{"compound": "4H-SiC", "system": "(N_C + V_Si) complex, global-minimum configuration found for each charge state", "method": "r2SCAN meta-GGA", "remark": "not checked against measurements", "(2-/-) defect level above the top of the valence band [eV]": 1.96, "shift per unit pressure of the (-1/-2) defect level measured from the valence band edge, ET − EV [meV/GPa]": 5, "d(EC − ET)/dp, -1/-2 level [meV/GPa]": -3}
{"compound": "hexagonal Re", "space_group": "P63/mmc", "system": "glide on (10-10) with slip vector 1/3[-12-10], 3% compressive strain normal to the plane, including the work done against the constant normal stress", "method": "r2SCAN meta-GGA", "magnitude of the slip vector [angstrom]": 2.759}